Simulation summary

MoO2Cl2 adsorbed on a full inhibitor layer of methanesulfonic acid (bound by MeSO3H + OH* → CH3SO3* + H2O; 3.4 per nm²) on amorphous SiO2 with 4.1 OH per nm² (1.45 nm² cell) was studied in transition-state theory on r²SCAN+rVV10 (remark: not checked against measurements; one patch of a glass that a learned potential made; the slab has a lower form; with estimated vibrations), where its Arrhenius activation energy for molecular desorption (400 °C) equals 0.49 eV, its log10 of the frequency factor for molecular desorption in s⁻¹ at 400 °C equals 16.4, its 250 °C rate constant for desorption as the intact molecule, as log10(k/s⁻¹) equals 11.7 and its 400 °C rate constant for desorption as the intact molecule, as log10(k/s⁻¹) equals 12.8.
Within transition-state theory on ωB97M-V//r²SCAN+rVV10, (dimethylamino)trimethylsilane adsorbed on β-Si3N4(0001) with 6.0 OH and 6.0 NH per nm² (1.50 nm² cell) (remark: not checked against measurements; the slab has a lower form) is found to have an Arrhenius activation energy for molecular desorption (250 °C) of 0.82 eV, a 150 °C rate constant for desorption as the intact molecule, as log10(k/s⁻¹) of 7.9, a 250 °C rate constant for desorption as the intact molecule, as log10(k/s⁻¹) of 9.8, a 350 °C rate constant for desorption as the intact molecule, as log10(k/s⁻¹) of 11.1 and a 450 °C rate constant for desorption as the intact molecule, as log10(k/s⁻¹) of 11.9.
HfCl4 adsorbed on a full inhibitor layer of pentanenitrile (bound by BuCN → C5H8N* + ½ H2; 2.5 per nm²), less one molecule per cell, on clean (0001) facet of Ru (1.57 nm² cell) was studied in transition-state theory on rev-vdW-DF2//r²SCAN+rVV10 (remark: not checked against measurements; with estimated vibrations), where its Arrhenius activation energy for molecular desorption (250 °C) equals 2.98 eV, its 150 °C rate constant for desorption as the intact molecule, as log10(k/s⁻¹) equals -17.9, its 250 °C rate constant for desorption as the intact molecule, as log10(k/s⁻¹) equals -11.1 and its 350 °C rate constant for desorption as the intact molecule, as log10(k/s⁻¹) equals -6.5.
Within transition-state theory on r²SCAN+rVV10, MoCl5 adsorbed on a full inhibitor layer of iodoethane (bound by EtI → C2H4* + I* + ½ H2; 2.7 per nm²), less one molecule per cell, on clean (110) facet of W (1.48 nm² cell) (remark: not checked against measurements; the inhibitors move aside, over an unknown barrier; the reference layer relaxed to a lower form; with estimated vibrations) is found to have an Arrhenius activation energy for molecular desorption (400 °C) of 5.78 eV, a log10 of the frequency factor for molecular desorption in s⁻¹ at 400 °C of 18.7, a 250 °C rate constant for desorption as the intact molecule, as log10(k/s⁻¹) of -37.0, a 400 °C rate constant for desorption as the intact molecule, as log10(k/s⁻¹) of -24.6 and a 550 °C rate constant for desorption as the intact molecule, as log10(k/s⁻¹) of -16.7.